First-principles data

At the DFT-PBEsol level, the point defect In_Sn in stannite Cu2S4SnZn (1 of 4 replaced) shows a unit-cell parameter a of 5.370 Å, a length of lattice vector c of 10.81 Å, an average bond length at the dopant site (4 nearest neighbors) of 2.461 Å and a ΔV_atom/V_atom of -0.111 %.

According to DFT-r2SCAN, NaBi in P4/mmm has a near-Fermi-level density of states (DOS, window half-width ≈ 0.2 eV) of 0.333 states/eV per atom and an average v_F of 11.57 10⁵ m/s.

At the DFT-HSE06 level, hexagonal CdNa17Sb6 in P-62m (remark: doubtful) shows a maximum local spin moment of 0.000 μ_B.

At the DFT-PBEsol level, the point defect Te_As in rhombohedral AsB6 in R-3m (1 of 4 replaced) (remark: doubtful) shows a total spin moment per cell of 0.286 μ_B and a maximum local spin moment of 0.034 μ_B.

According to DFT-r2SCAN, an isolated sheet of trigonal Ge2SbScSe5 in P3m1 (1-layer) has an effective mass of electrons of 0.29 m_0.

At the PET-OMat-S+D3(BJ) (machine-learned potential) level, monoclinic Hf3SSe5 in Cm shows a lowest zone-centre optic mode frequency (negative when imaginary) of 56.52 cm^-1.

According to DFT-PBEsol, a thin (001)-oriented layer of CZr (~9 Å thick, outermost Zr replaced by V) has a near-Fermi-level density of states (DOS, window half-width ≈ 0.2 eV) of 0.333 states/eV per atom.

At the DFT-PBEsol level, a thin (11-20)-oriented layer of CuNi (~7 Å slab cut parallel to {110} of the cubic parent structure, with Ru occupying the outermost Cu sites) shows a mean nearest-neighbour (NN) spacing of 2.442 Å, a height difference Δz between the highest and lowest atoms of 6.311 Å and a nearest-neighbor distance between a substituted site and the rest of the film of 2.488 Å.

According to DFT-PBEsol, a (10-10)-oriented α-AlF3 surface (4.3 Å thick layer) has a mean nearest-neighbour (NN) spacing of 1.758 Å, a slab thickness between the outermost nuclei of 4.743 Å and a smallest interatomic separation of 1.655 Å.

According to PBE+D4, the point defect Vac_La (q = 0) in cubic C3La2 in I-43d (40-site supercell) has a near-Fermi-level density of states (DOS, window half-width ≈ 0.4 eV) of 0.505 states/eV per atom.

At the MACE-MPA-0 (machine-learned potential) level, the point defect B_i (q = 0) in orthorhombic CNb2 in Pnma (in the carbon-rich limit, using a cell of 24 atoms) shows a defect formation energy of -0.52 eV.

According to DFT-PBE, ZrTi3O8 in P2/m has a unit-cell parameter a of 4.699 Å, a b-axis lattice constant of 3.056 Å and a length of lattice vector c of 9.415 Å.

At the HSE06@PBE level, the point defect S_i (q = 0) in trigonal Mo2SSe3 in P3m1 (24-site supercell) shows a calculated width of the largest electronic gap close to E_F of 0.954 eV and a calculated HOMO-LUMO energy gap ΔE_HL of 0.954 eV.

According to PBE+D3(BJ), P substituting for Se (site 4 of 4) in HfZrSe4 in P-3m1 (1 in 24) has a unit-cell parameter a of 3.718 Å, a length of lattice vector c of 23.95 Å, an average bond length at the dopant site (3 nearest neighbors) of 2.557 Å and a ΔV_atom/V_atom of -1.566 %.

According to DFT-PBE, a (1 0 0)-oriented orthorhombic PdPtSi2 surface in Pmn2_1 (7.1 Å thick layer) has a near-Fermi-level density of states (DOS, window half-width ≈ 0.2 eV) of 0.383 states/eV per atom.

At the DFT (LDA) level, cubic Ga2LiRu in Fm-3m (remark: doubtful: it includes the strain energy of another functional's geometry) shows an enthalpy of formation of -0.34 eV per atom.

According to PET-OMat-S+D3(BJ) (machine-learned potential), cubic Br3CsPb in Pm-3m has an enthalpy of formation of -1.54 eV per atom.

At the rSCAN level, a (1 1 0)-oriented orthorhombic CoFe2Pt surface in Pmmm (4.2 Å thick layer) (remark: doubtful: it includes the strain energy of another functional's geometry) shows a specific surface energy of 1.76 J m⁻².

At the rSCAN level, the point defect Pb_Al in rhombohedral AlLiS2 in R3m (1 of 7 replaced) shows a total spin moment per cell of 1 μ_B and a maximum local spin moment of 0.245 μ_B.

At the PBE+D3(BJ) level, monoclinic HfS4Zr in C2/m (remark: doubtful) shows an effective mass of electrons of 0.59 m_0.

At the DFT (LDA) level, Te substituting for Br in SbSBr in Pnma (1 in 8) (remark: doubtful: the moment doesn't fit the electron count, so bands are partly filled on this k-mesh) shows a calculated width of the largest electronic gap close to E_F of 0.932 eV and a calculated HOMO-LUMO energy gap ΔE_HL of 0.000 eV. Experiment gives undoped SbSBr (Pnma) an optical gap of 2.22 eV (optical absorption).

At the r2SCAN+D3(BJ) level, an isolated sheet of orthorhombic Cl2Mg in Pmma (2 monolayers) shows an ionization energy of 7.93 eV.

According to DFT-r2SCAN, Ge substituting for Sb in zinc-blende InSb in F-43m (1 in 16) has a calculated HOMO-LUMO energy gap ΔE_HL of 0.000 eV.

According to PBE+D3, the (111) surface of antifluorite K2Se in Fm-3m (4.3 Å film) has an ionization energy of 3.27 eV.